Calculated properties

1. rhombohedral CrSnSe3 (R-3): r²SCAN heat of formation -0.55 eV atom⁻¹
2. triclinic La4Ni3FeO12 (P-1): HSE06 largest sphere-integrated Fe moment magnitude 3.72 Bohr magnetons, largest sphere-integrated Ni moment magnitude 1.42 Bohr magnetons
3. Y2TiSi2 (P4/mbm): r²SCAN atomic volume 21.3 Å³/atom
4. hexagonal CaC6 (P6_3/mmc): r²SCAN Ca 3d partial density of states at the Fermi level per eV per Ca atom 0.36, C 2p partial density of states at the Fermi level per eV per C atom 0.14